First-principles data

Rh3Ru2OsBa3P6 (space group F222)
functional: PET-MAD-S 1.6 (machine-learned potential)
atomic volume: 20 Å³ per atom

Co3RhIr2 (space group P3m1), (11-20) face, film 3.9 angstroms in thickness
functional: DFT-r2SCAN
net spin moment: 1.1 μ_B/atom

WSc6Sb2 (space group P-62m), (10-10) face, film 6.5 angstroms in thickness
functional: DFT-PBEsol
remark: doubtful
work function φ: 3.3 eV

Hf3Ti2Se10 (space group P-3m1), N substituting for Se (site 3 of 5), 1 in 30
functional: rVV10
substitution energy E_sub: 0.3 eV